Simulation summary

gas-phase DI channel e⁻ + SiFBr2I → 2e⁻ + SiFBrI⁺ + Br / B2GP-PLYP-D3(BJ)//ωB97X-D3(BJ) (remark: not checked against measurements) / thermochemical threshold energy at 0 K 11.49 eV
pristine tungsten (100) surface, one impact of a neutral 25 eV He atom, incident along the normal, on a line that passes 1.08 Å from W at the top and 1.44 Å from W 1.5 Å below the top, slab at 0 K, at the moment of the greatest force on the projectile / RPBE on r²SCAN geometries (remark: not checked against measurements; one trajectory, not a mean) / potential energy (relative to the slab at rest and the projectile far away) 18.09 eV
amorphous ternary oxide containing gallium and zinc in a mole ratio of 1 to 5, Zn atom (neighbours O at 1.91, 1.94, 1.96 and 2.04 Å; nearest metal Zn at 3.13 Å; 2.82 Å from the defect) at an O vacancy holding two H (charge +1; as two H on metals; the missing O was bonded to 2 Ga and 1 Zn; nearest metals Ga at 1.7 Å, Zn at 1.8 Å, Ga at 2.9 Å, Zn at 3.5 Å and Zn at 3.5 Å) / HSE06 on r²SCAN geometries (remark: a learned potential made the glass; this form is never the stable one in HSE06) / net s spin on the atom (in its PAW sphere) -0.001 electrons / net p spin on the atom (in its PAW sphere) -0.001 electrons / net d spin on the atom (in its PAW sphere) 0.000 electrons
pristine ruthenium (0001) substrate, surface Ru atom (bonded to 9 Ru, and to C and Si of the adsorbate; 0.1 Å above the adsorbate-free surface's top heavy atom) beside the adsorbed product of the step SiMe3* → SiMe2* + Me* (earlier: SiMe3(NMe2) dissociates at its bond to NMe2), coverage 0.99 per nm² / RPBE ΔSCF on r²SCAN+rVV10 geometries (remark: its lab check passed, but had no case like this; the product may have lower forms) / core-level Ru 3d5/2 binding energy (from the Fermi level, calibrated to one measured line) 279.75 eV / core-level Ru 3d5/2 binding-energy shift (relative to the substrate's own line) -0.25 eV
Ta5Ge3B in P63/mcm, #193, r2SCAN structure / LAK + Boltzmann transport with a constant mean free path (remark: the same calculation in r2SCAN missed its lab check) / apparent carrier density from the size of the mean Hall coefficient at 295 K 8.98 ×10²² cm⁻³ / Hall mobility at 295 K per nm of mean free path 0.426 cm²/(V s)
the reaction SiH2* → SiH* + H* on Co/Si-terminated CoSi(100) / rev-vdW-DF2 / Si-H distance in the transition state (breaking bond) 2.51 Å / magnitude of the transition state's imaginary frequency (rigid slab) 342 cm-1 / net Bader charge on the adsorbate in the transition state 0.16 e / zero-point correction to the forward barrier -0.05 eV
AlIn3As4 in P-43m, #215, Mo atom occupying an In lattice site, an ordered alloy, in the growth that favours it most, with chemical potentials relative to the elements of -0.35 eV for Mo and -0.42 eV for In / r²SCAN+rVV10 with HSE06 band edges (remark: not checked against measurements) / formation energy with Fermi level at valence band top (charge +3) 2.34 eV / formation energy with Fermi level at valence band top (charge +1) 1.57 eV / formation energy with Fermi level at valence band top (charge 0) 2.53 eV / formation energy with Fermi level at valence band top (charge -1) 4.12 eV / formation energy with Fermi level in mid gap 2.09 eV
isolated neutral Ba–Ta diatomic system, lowest electronic state found, head-on collision, by centre-of-mass energy / scalar-relativistic MP2 (remark: not checked against measurements; lacks spin-orbit coupling, which matters here; less sure, as one determinant describes the pair poorly) / distance of closest approach (at 1 eV) 2.166 Å / distance of closest approach (at 3 eV) 2.024 Å
amorphous In2O3 (a-In2O3), In atom (neighbours O at 2.15, 2.18, 2.19 and 2.42 Å; H at 1.80 Å; nearest metal In at 3.19 Å; 1.8 Å from the defect) at an O vacancy holding two H (charge +2; as one H on metal and a hydroxyl; the missing O was bonded to 4 In; nearest metals In at 2.0 Å, In at 2.3 Å, In at 2.4 Å, In at 3.0 Å and In at 3.7 Å) / r²SCAN (remark: such values missed their lab check, which had only other elements; a learned potential made the glass) / quadrupole coupling C_Q of ¹¹⁵In -338 MHz / field-gradient asymmetry η 0.51
monoclinic ZrO2 in P21/c, C on O's site, in its lowest form at each charge / HSE06 (remark: not checked against measurements) / relaxation volume (charge -2, Fermi level at the valence band top) 6.9 Å³ / relaxation volume (charge -2, Fermi level at the conduction band bottom) 8.0 Å³ / slope of the formation energy with tensile biaxial strain in the (001) plane (charge -2, Fermi level at the valence band top) -184 meV/% / slope of the formation energy with tensile strain under uniaxial stress along [100] (charge -2, Fermi level at the valence band top) -119 meV/%
V2B3 in Cmcm, r2SCAN structure, axes c < a < b / LAK / ballistic conductance per area (across the (001) plane) 0.861 ×10¹⁵ S/m² / ballistic conductance per area (across the (100) plane) 0.752 ×10¹⁵ S/m² / ballistic conductance per area (across the (010) plane) 0.616 ×10¹⁵ S/m² / ballistic conductance per area (across the (110) plane) 0.749 ×10¹⁵ S/m² / ballistic conductance per area (across the (101) plane) 0.770 ×10¹⁵ S/m² / ballistic conductance per area (across the (011) plane) 0.857 ×10¹⁵ S/m²
free-standing ML h-BN containing the C_B–H adatom complex / dielectric-dependent range-separated hybrid r²SCAN (remark: the same atoms are lower as another defect; such values missed their lab check) / transition level above valence band (+2/0) 0.66 eV / transition level relative to the vacuum level (+2/0) -7.18 eV
reaction Re(OH)3(g) + e⁻ → Re(OH)2(g) + OH⁻(g) / ωB97M-V//ωB97X-D3(BJ) (remark: not checked against measurements; includes a large, rough spin-orbit shift; a ground state's spin is unsure) / thermochemical threshold energy at 0 K 2.27 eV
amorphous In-Ga-Zn oxide (In:Ga:Zn = 1:3:6), O atom (bonded to 1 In, 1 Ga and 2 Zn; 2.59 Å from the defect) at interstitial H (charge +1; as a hydroxyl; nearest metals Zn at 2.5 Å, Zn at 2.5 Å, Zn at 2.5 Å, In at 2.6 Å and Zn at 3.1 Å) / r²SCAN (remark: such values missed their lab check; a learned potential made the glass) / quadrupole coupling C_Q of ¹⁷O -3.33 MHz / field-gradient asymmetry η 0.55
underdense amorphous InGaZnO4 of density 4.75 g/cm³, In atom (neighbours O at 2.05, 2.11, 2.12, 2.16 and 2.23 Å; nearest metal In at 3.28 Å; 4.94 Å from the defect) at an O vacancy (charge +1; the missing O was bonded to 1 In and 2 Zn; nearest metals In at 1.9 Å, Zn at 2.4 Å, Zn at 2.7 Å, Ga at 3.2 Å and Ga at 3.4 Å) / LAK on r²SCAN geometries (remark: a learned potential made the glass; this form is never the stable one in HSE06) / net s spin on the atom (in its PAW sphere) 0.006 electrons / net p spin on the atom (in its PAW sphere) 0.000 electrons / net d spin on the atom (in its PAW sphere) 0.000 electrons
polar orthorhombic (Pca21) HfO2 with Al on 6.25% of the cation sites, compensating vacancies on 1.56% of the O sites and uncompensated vacancies on 3.12% of the O sites, stress-free, one quasi-random Hf30Al2O61 cell, single domain, axis 1 the long one and 3 along the polarization as counted from fluorite / r²SCAN+rVV10 / clamped-ion piezoelectric constant e33 0.54 C/m² / internal-strain part of the piezoelectric constant e33 -1.69 C/m² / clamped-ion elastic constant C33 444 GPa